Pt3Ru2 [No. 166] by PBEsol -> density of states N(E) averaged over approximately EF ± 0.2 eV 1.039 states/eV per atom, shear modulus (VRH average) 122.1 GPa, Hill-averaged Young's modulus 323.3 GPa, C11 548.3 GPa, C12 217.6 GPa, C13 181.8 GPa
NiFe2Mn [No. 156], (11-20) surface, t_film = 3.7 Å by HSE06 (remark: doubtful: it includes the strain energy of another functional's geometry) -> γ_surf 1.36 J/m^2
CoLaSr [No. 63], (0 0 1) surface, t_film = 3.9 Å by r²SCAN+SOC (remark: doubtful: it includes the strain energy of another functional's geometry) -> γ_surf 0.57 J/m^2
Ga2AlP2Sb [Cm] by MACE-MPA-0+D3(BJ) (machine-learned potential) -> formation energy -0.33 eV/atom
Rb2Se2O7 [C2/c], P substituting for O (site 1 of 4), 1 in 28 by PBEsol -> net magnetic moment of the simulation cell (spin only) 1 μ_B, maximum spin magnetic moment on a single atom 0.491 μ_B
Pb2Ru2YLaSi2 [No. 2] by SG4 (remark: doubtful: it includes the strain energy of another functional's geometry) -> ΔH_mix relative to LaRuPbSi (P21/m) and YRuPbSi (P21/m) 6.168 meV atom⁻¹
UY6O12 [No. 148], neutral Y vacancy, pure-element reservoirs, 38-atom supercell by GAM (remark: doubtful: it includes the strain energy of another functional's geometry) -> ΔEf 12.11 eV
Nb4Li4SO7 [No. 8] by r2SCAN -> computed band gap 1.61 eV